DFT results

[optB88-vdW] Cd2SeTe (P3m1, trigonal): calculated E_gap (HOMO-LUMO) = 0.082 eV
[GGA-PBEsol] GeSi2N4 (Imma, orthorhombic): static dielectric constant κ = 14.2
[GGA-PBEsol] PtSnSe4, neutral V(Pt) center in a sheet, under -2% of biaxial strain in its plane, 36-atom cell, from the pure elements: formation enthalpy = 4.30 eV
[r2SCAN meta-GGA] InAl5P2As3Sb (P1, triclinic): calculated density = 3.815 g/cm^3, mean nearest-neighbour distance = 2.444 Å, cell length a = 6.686 Å, b-axis length = 7.028 Å, cell length c = 7.037 Å, average distance between Al and its 4 nearest neighbours = 2.472 Å